| crystal | symmetry | functional | remark | result | measured |
|---|---|---|---|---|---|
| PbB₂O₃F₂ | P3 | HSE06 | - | calculated minimum direct band gap 7.26 eV | - |
| zirconium tantalum nitride (ZrTaN₃) | R3c | HSE06 | - | calculated minimum direct band gap 2.64 eV | - |
| CsCaP₃O₉ | Pnma | r2SCAN+rVV10 | - | calculated minimum direct band gap 6.14 eV | - |
| KYBe4N4 | I4/mcm | HSE06 | - | calculated minimum direct band gap 2.47 eV | - |
| gadolinium molybdenum oxide (Gd₃MoO₆) | R3̄ | PBE | - | calculated minimum direct band gap 0.83 eV | - |
| NiSiSe | Pca2₁ | HSE06 | - | calculated minimum direct band gap 0.85 eV | - |
| Cs4Pb5 | I4 | HSE06 | - | calculated minimum direct band gap 1.11 eV | - |
| SrSi₂O₅ | Pmn2₁ | HSE06 | - | calculated minimum direct band gap 6.72 eV | - |
| cubic barium chloride | Fm3̄m | r2SCAN0 | - | calculated minimum direct band gap 7.91 eV; density 3.51 g/cm^3; E_compound − E_competing phases -2972 meV per atom | BaCl2 (Pnma): density 3.9 g/cm³ (298 K) |
| Sr2LuTaO6 | P21/c | HSE06 | - | calculated minimum direct band gap 4.67 eV | - |
| perovskite LaErO₃ | - | PBE | 4f levels left out | calculated minimum direct band gap 4.43 eV | - |
| sodium palladium sulfide (Na₂Pd₃S₄) | Immm | HSE06 | - | calculated minimum direct band gap 1.90 eV | - |
| silver phosphate (Ag₃PO₄) | R3c | HSE06 | - | calculated minimum direct band gap 2.11 eV | - |
| MgIn₂SiP₄ | I4̄2m | HSE06 | - | calculated minimum direct band gap 2.44 eV | - |
| MgHfS3 | R-3 | HSE06 | - | calculated minimum direct band gap 3.10 eV | - |
| rubidium tetrafluoroaluminate (RbAlF₄) | P4/mmm | r2SCAN | - | calculated minimum direct band gap 6.75 eV | - |
| potassium manganese vanadium fluoride (K₂MnVF₆) | Fm3̄m | PBE | - | calculated minimum direct band gap 1.27 eV | - |
| (CH₃OF)(HCl) | P2₁ | r2SCAN+D4 | - | calculated minimum direct band gap 7.24 eV | - |
| CaY2S4 | Pnma | HSE06 | - | calculated minimum direct band gap 2.46 eV; density 3.47 g/cm^3; E_compound − E_competing phases 4 meV per atom | density 3.48 g/cm³ (Yb3S4 type, low-temperature modification, X-ray) |
| cesium gold selenide (CsAuSe) | Cmcm | HSE06 | - | calculated minimum direct band gap 2.84 eV | - |
| RbKO | P4/nmm | HSE06 | - | calculated minimum direct band gap 3.38 eV | - |
| Y₃O₃ICl₂ | C2/m | HSE06 | - | calculated minimum direct band gap 5.62 eV | - |
| LuBiO₂I₂ | P4mm | HSE06 | - | calculated minimum direct band gap 3.22 eV | - |
| PbWO4 | Cmc21 | HSE06 | - | calculated minimum direct band gap 3.03 eV; density 8.97 g/cm^3; E_compound − E_competing phases 81 meV per atom | PbWO4 (I41/a): density 8.46 g/cm³ (given as specific gravity); PbWO4 (scheelite, I41/a): band gap 3.9 eV |